Simulation summary

Hf6S10TeSe, sheet / DFT (LDA) (remark: doubtful: it includes the strain energy of another functional's geometry) / mixing energy relative to isostructural Hf3S5Se and Hf3S5Te sheets -0.202 meV atom⁻¹